First-principles data

F2 adsorbed on bare anatase TiO2(101), coverage 0.86 per nm², intact by RPBE-D3//r2SCAN+rVV10 (remark: not checked against measurements; at best metastable, as a reacted form is lower in r2SCAN+rVV10) -> binding energy to the surface (negative if bound) -0.12 eV
PH3 adsorbed on H-terminated Si(100)-(2×1) with one H per dimer atom, molecular adsorption, coverage 0.85 nm⁻² by RPBE-D3//r2SCAN+rVV10 (remark: not checked against measurements) -> binding energy to the surface (negative if bound) -0.17 eV
NMe3 adsorbed on α-quartz SiO2(0001) with 9.7 geminal silanols per nm², molecular adsorption, coverage 0.70 nm⁻² by rev-vdW-DF2//r2SCAN+rVV10 (remark: the same calculation in r2SCAN+rVV10 missed its lab check) -> binding energy to the surface (negative if bound) -0.74 eV
NH3 on unpassivated CoSi2(111), Si-Co-Si trilayer-terminated, molecular adsorption, coverage 0.91 nm⁻² by RPBE (remark: not checked against measurements) -> binding energy to the surface (negative if bound) -0.60 eV
Al(Me-amd)(CH3)2 adsorbed on Ru(0001), Me-amd: N,N'-dimethylacetamidinate by optB88-vdW//rev-vdW-DF2 (remark: the same calculation in rev-vdW-DF2 missed its lab check; a bond is so stretched that an adsorbate may be little more than its pieces; some starts fell apart, so it may be short-lived) -> ΔE_ads (negative for stable adsorption) -2.48 eV, formation energy taking Al(s), CH4(g), NH3(g) and H2(g) as the reference states 1.81 eV
atomic F adsorbed on bare tetragonal SrTiO3(001), SrO-ended, areal density of adsorbates: 0.83 nm⁻² by HSE06-D3//r2SCAN+rVV10 (remark: not checked against measurements; the real surface's reconstruction is left out) -> binding energy to the surface (negative if bound) -2.98 eV, binding energy relative to ½ F2 (negative = more stable than ½ F2) -2.20 eV
acetylacetone (enol) adsorbed on bare Cu(100), coverage 0.99 per nm², intact by r2SCAN+rVV10 (remark: this method missed its lab check) -> binding energy to the surface (negative if bound) -0.95 eV
SiH2(NEt2)2 adsorbed on fluorinated wurtzite ZnO(10-10), with 11.9 F per nm², molecular adsorption, coverage 0.50 nm⁻² by HSE06-D3//r2SCAN+rVV10 (remark: not checked against measurements; the surface is metastable, as it has a lower form; a bond of the surface opens) -> binding energy to the surface (negative if bound) -1.56 eV
H2S over fluorinated rutile SnO2(110) bearing F at 4.7 nm⁻² in terminal and 4.7 nm⁻² in bridging sites, molecular adsorption, coverage 0.78 nm⁻² by RPBE-D3//r2SCAN+rVV10 (remark: not checked against measurements; depends on the slab's thickness) -> binding energy to the surface (negative if bound) -0.51 eV
In(NMe2)3 adsorbed on bare β-Ga2O3(010), coverage 0.73 per nm², intact by rev-vdW-DF2//r2SCAN+rVV10 (remark: not checked against measurements; counts from the monomer, though the vapour can be largely dimers; the surface is metastable, as it has a lower form) -> binding energy to the surface (negative if bound) -5.23 eV
butanal adsorbed on bare θ-TaN(0001), ending in Ta, molecular adsorption, coverage 1.12 nm⁻² by rev-vdW-DF2 (remark: the same calculation in r2SCAN+rVV10 missed its lab check; the surface is metastable, as it has a lower form) -> binding energy to the surface (negative if bound) -3.15 eV
adsorbed MoO2Cl2 on Mo(110) by RPBE//rev-vdW-DF2 (remark: the same calculation in rev-vdW-DF2 missed its lab check) -> ΔE_ads (negative for stable adsorption) -2.88 eV, formation energy taking Mo(s), HCl(g), H2O(g) and H2(g) as the reference states -3.62 eV
Hf(NMe2)4 adsorbed on bare AlN(10-10), molecular adsorption, coverage 0.59 nm⁻² by RPBE-D3//r2SCAN+rVV10 (remark: not checked against measurements; partly dissociated, with a bond stretched by over 18%) -> binding energy to the surface (negative if bound) -5.20 eV
adsorbed SiCl(CH3)3 on Co(0001) by optB88-vdW//rev-vdW-DF2 (remark: the same calculation in rev-vdW-DF2 missed its lab check) -> ΔE_ads (negative for stable adsorption) -0.65 eV, E_f (vs. CH4(g), SiH4(g), HCl(g), H2(g)) -1.03 eV
H2O on the bare (11-20) face of 4H-SiC, molecular adsorption, coverage 0.93 nm⁻² by rev-vdW-DF2//r2SCAN+rVV10 (remark: the same calculation in r2SCAN+rVV10 missed its lab check; the search probably missed a loosely bound state; at best metastable, as a reacted form is lower in r2SCAN+rVV10) -> binding energy to the surface (negative if bound) 1.86 eV
Pt(MeCp)Me3 adsorbed on Ge(100)-(2×1), with one H on each dimer atom, molecular adsorption, coverage 0.78 nm⁻² by rev-vdW-DF2//r2SCAN+rVV10 (remark: not checked against measurements) -> binding energy to the surface (negative if bound) -0.47 eV
TiBr4 adsorbed on bare TiN(100), coverage 0.86 per nm², intact by rev-vdW-DF2 (remark: the same calculation in r2SCAN+rVV10 missed its lab check) -> binding energy to the surface (negative if bound) -3.79 eV
HfCl4 + bare diamond(100)-(2×1) symmetric-dimer system, molecular adsorption, coverage 0.99 nm⁻² by RPA+rSE@PBEsol//r2SCAN+rVV10 (remark: not checked against measurements) -> binding energy to the surface (negative if bound) -1.48 eV
SiMe3(NEt2) adsorbed on bare monoclinic WO3(001), molecular adsorption, coverage 0.92 nm⁻² by rev-vdW-DF2//r2SCAN+rVV10 (remark: not checked against measurements; the gap nearly closes, so it's sensitive to the cell and method; at best metastable, as a reacted form is lower in r2SCAN+rVV10) -> binding energy to the surface (negative if bound) -0.96 eV
Ti(OMe)4 adsorbed on hydroxylated monoclinic HfO2(-111), with 2.3 terminal OH and 2.3 bridging OH per nm², molecular adsorption, coverage 0.76 nm⁻² by HSE06-D3//r2SCAN+rVV10 (remark: not checked against measurements; counts from the monomer, though the vapour can be largely dimers; a bond of the surface opens) -> binding energy to the surface (negative if bound) -3.88 eV
HfBr4 precursor or reactant on an unpassivated β-Mo2N(001) surface, molecular adsorption, coverage 0.69 nm⁻² by r2SCAN+rVV10 (remark: this method missed its lab check; the surface is metastable, as it has a lower form) -> binding energy to the surface (negative if bound) -4.35 eV
H2Se/β-Si3N4(0001) with 6.0 NH2 and 6.0 NH per nm², molecular adsorption, coverage 0.67 nm⁻² by HSE06-D3//r2SCAN+rVV10 (remark: not checked against measurements; at best metastable, as a reacted form is lower in r2SCAN+rVV10) -> binding energy to the surface (negative if bound) -0.37 eV
cyclo[CH2CH2CH2CH2CHCH] adsorbed on Si/Ti-terminated C54-TiSi2(131) (axes a < b < c) by rev-vdW-DF2 (remark: this method missed its lab check) -> ΔE_ads (negative for stable adsorption) -1.17 eV, formation energy referenced to gas-phase CH4 and H2 4.06 eV
atomic F adsorbed on Si-terminated NbSi2(10-12) by r2SCAN+rVV10//rev-vdW-DF2 (remark: the same calculation in rev-vdW-DF2 missed its lab check) -> ΔE_ads (negative for stable adsorption) -5.08 eV, formation energy referenced to gas-phase HF and H2 -1.41 eV